DFT results

Formula  Symmetry  Functional  Result
FeIn2SnO6  P1  r²SCAN+U  electrons per atom (filled shells, Fe 3d) 6.2; band centre from the valence band top (filled shells, Fe 3d) -3.31 eV; electrons per atom (filled shells, In 5s) 0.6; band centre from the valence band top (filled shells, In 5s) -6.45 eV; electrons per atom (filled shells, In 5p) 0.7; band centre from the valence band top (filled shells, In 5p) -4.77 eV
CaPt5P2  Immm  r²SCAN  electrons per atom (filled shells, Pt 5d) 8.9; band centre from the Fermi level (filled shells, Pt 5d) -3.89 eV; electrons per atom (filled shells, P 3p) 3.6; band centre from the Fermi level (filled shells, P 3p) -5.91 eV
LaIn2Bi2  Cmcm  r²SCAN+rVV10  electrons per atom (filled shells, Bi 6s) 1.7; band centre from the Fermi level (filled shells, Bi 6s) -10.80 eV; electrons per atom (filled shells, Bi 6p) 3.3; band centre from the Fermi level (filled shells, Bi 6p) -2.41 eV
BaPd2P2  P4/mmm  r²SCAN  electrons per atom (filled shells, Ba 5p) 6.0; band centre from the Fermi level (filled shells, Ba 5p) -13.60 eV; electrons per atom (filled shells, Pd 4d) 9.3; band centre from the Fermi level (filled shells, Pd 4d) -3.06 eV; electrons per atom (filled shells, P 3p) 3.9; band centre from the Fermi level (filled shells, P 3p) -3.65 eV